TaTiGe2Si2 (F222) was studied in PET-MAD-S 1.6 (machine-learned potential), where its formation energy per atom equals -0.4 eV atom⁻¹. Within PBEsol, ZrTi2C3 (P-3m1) is found to have a formation energy per atom of -0.9 eV atom⁻¹. HfTaNbC3 (I4mm) was studied in MS2 (remark: doubtful: it includes the strain energy of another functional's geometry), where its formation energy per atom equals -0.7 eV atom⁻¹. Within PBEsol, Na3LiTe2 (Pn-3m) is found to have a formation energy per atom of -0.9 eV atom⁻¹.